| compound | symmetry | functional | result |
|---|---|---|---|
| YCu$_{4}$Zn$_{2}$ intermetallic | I4/mmm, No. 139 | GGA-PBEsol | elastic stiffness coefficient c$_{33}$ 219.1 GPa; elastic stiffness coefficient c$_{44}$ 33.30 GPa; Poisson's ratio (Voigt–Reuss–Hill average) 0.340; longitudinal sound velocity v$_{l}$ (polycrystalline) 4.677 km/s; polycrystalline transverse sound velocity 2.303 km/s; Debye temperature from elastic constants 318.1 K |
| SrAg$_{2}$SnSi (strontium silver tin silicide) | I4mm, No. 107 | GGA-PBEsol | elastic stiffness coefficient c$_{33}$ 115.7 GPa; elastic stiffness coefficient c$_{44}$ 34.89 GPa; free-carrier plasma energy averaged over all directions 5.374 eV; bare in-plane plasma frequency ω$_{p}$,ab 4.882 eV; ω$_{p}$ ∥ c 6.244 eV; ⟨ρλ⟩ (orientational average) 15.47 10⁻¹⁶ Ω m² |
| LaNaOSe | P4/nmm, No. 129 | GGA-PBEsol | elastic stiffness coefficient c$_{33}$ 86.39 GPa; elastic stiffness coefficient c$_{44}$ 25.89 GPa; Poisson's ratio (Voigt–Reuss–Hill average) 0.271; longitudinal sound velocity v$_{l}$ (polycrystalline) 4.435 km/s; polycrystalline transverse sound velocity 2.485 km/s; Debye temperature from elastic constants 300.0 K |
| Ca$_{2}$LaInN (calcium lanthanum indium nitride) | P4/mmm, No. 123 | GGA-PBEsol | elastic stiffness coefficient c$_{33}$ 116.3 GPa; elastic stiffness coefficient c$_{44}$ 45.06 GPa; free-carrier plasma energy averaged over all directions 2.991 eV; bare in-plane plasma frequency ω$_{p}$,ab 3.088 eV; ω$_{p}$ ∥ c 2.787 eV; ⟨ρλ⟩ (orientational average) 17.80 10⁻¹⁶ Ω m² |
| Hf$_{6}$N$_{2}$O | P-31m, No. 162 | HISS | elastic stiffness coefficient c$_{33}$ 380.0 GPa; elastic stiffness coefficient c$_{44}$ 118.8 GPa; Poisson's ratio (Voigt–Reuss–Hill average) 0.241; longitudinal sound velocity v$_{l}$ (polycrystalline) 5.170 km/s; polycrystalline transverse sound velocity 3.018 km/s; Debye temperature from elastic constants 401.7 K |
| CaPdBi2O6 | R3 | GGA-PBEsol | elastic stiffness coefficient c$_{33}$ 113.7 GPa; elastic stiffness coefficient c$_{44}$ 51.94 GPa; Poisson's ratio (Voigt–Reuss–Hill average) 0.342; longitudinal sound velocity v$_{l}$ (polycrystalline) 4.381 km/s; polycrystalline transverse sound velocity 2.147 km/s; Debye temperature from elastic constants 299.1 K |
| NbMoCuAl$_{3}$ intermetallic | R3m, No. 160 | GGA-PBEsol | elastic stiffness coefficient c$_{33}$ 375.0 GPa; elastic stiffness coefficient c$_{44}$ 117.3 GPa; Poisson's ratio (Voigt–Reuss–Hill average) 0.215; longitudinal sound velocity v$_{l}$ (polycrystalline) 7.174 km/s; polycrystalline transverse sound velocity 4.320 km/s; Debye temperature from elastic constants 585.5 K |
| RuSi$_{2}$Al$_{6}$ | P-62m, No. 189 | GGA-PBEsol | elastic stiffness coefficient c$_{33}$ 153.7 GPa; elastic stiffness coefficient c$_{44}$ 54.25 GPa; Poisson's ratio (Voigt–Reuss–Hill average) 0.267; longitudinal sound velocity v$_{l}$ (polycrystalline) 7.041 km/s; polycrystalline transverse sound velocity 3.971 km/s; Debye temperature from elastic constants 524.9 K |